LDA+SOC gives a thin (0001)-oriented layer of intermetallic HfTa2Nb2 (about 10 Å thick (on the ordered crystal's own axes), with Mo for the outermost Ta) a theoretical Eg of 0.0 eV. HSE06 gives the S_{C} defect in AlZr3C2 MAX phase (space group P6_3/mmc) (1 in 12) an electronic density of states near the Fermi level (within about 0.4 eV) of 0.236 states/eV per atom. HSE06 gives the (100) surface of HfPt8 (space group I4/mmm) (8.4 Å film) a vacuum work function of 5.3 eV. r²SCAN gives Bi substituting for S (site 1 of 2) in Sc2S3 (space group Fddd) (1 in 24) an a of 7.409 Å, a b-axis lattice constant of 10.62 Å, a unit cell dimension c of 22.11 Å, an average nearest-neighbor distance at the 4-coordinate dopant site of 2.973 Å and a lattice volume change on a per-atom basis of 1.799 %. PBEsol predicts that the neutral V_{O} defect (4-fold site) in AlBaP2O8 (space group P-3m1) (36-atom cell) has an electronic density of states near the Fermi level (within about 0.4 eV) of 0.395 states/eV per atom. MS-PBEl gives the (1 1 0) surface of intermetallic Ir2PtNiAl4 (space group P4mm) (10.4 Å film) an electronic density of states near the Fermi level (within about 0.2 eV) of 0.473 states/eV per atom. PBEsol gives the Cl_{I} defect in RbAgI2 (rubidium silver iodide) (space group I-4m2) (1 in 18) a theoretical largest energy gap near the Fermi level of 2.045 eV and a theoretical HOMO-LUMO energy gap ΔEHL of 2.045 eV. r²SCAN gives the Ti_{In} defect in Bi2Te3-type In2Te3 (1 in 14) (remark: doubtful: it includes the strain energy of another functional's geometry) an energy of substitution of -1.3 eV. PBEsol predicts that Pd substituting for Pt (site 3 of 4) in Fe2CoPt3 (space group P4/mmm) (8.33% Pd) has an a of 2.675 Å, a unit cell dimension c of 22.22 Å, an average nearest-neighbor distance at the 12-coordinate dopant site of 2.651 Å and a lattice volume change on a per-atom basis of 0.103 %. r²SCAN gives the Sc_{Y} defect (site 1 of 2) in Y6AsN2S2 (space group C2/m) (1 in 24) an energy of substitution of 0.3 eV. optPBE-vdW gives the (0 0 1) surface of V4SbSe8 (space group F-43m) (5.1 Å film) a net spin moment of 0.6 μB per atom. PBEsol gives the neutral Al_{C} defect (next to 6 Nb) in TiNb5Al2C4 (titanium niobium aluminum carbide) (space group P-3m1) (48-atom cell, from the pure elements) a formation energy of 5.6 eV. HSEsol predicts that the (10-10) surface of Fe6SiGe2 (space group P-62m) (11.2 Å film) has a net spin moment of 1.7 μB per atom. optB88-vdW predicts that As substituting for Se (site 2 of 3) in a sheet of Mo2SSe3 (1 in 18) (remark: doubtful) has a vacuum work function of 5.8 eV. PBEsol gives the (110) surface of Sn (space group Pa-3) (6.4 Å film) (remark: doubtful) an electronic density of states near the Fermi level (within about 0.2 eV) of 0.488 states/eV per atom. MACE-MPA-0 (machine-learned potential) gives the Gd_{Zr} defect in AlB2-type ZrB2 (space group P6/mmm) (1 in 8) an energy of substitution of 1.9 eV.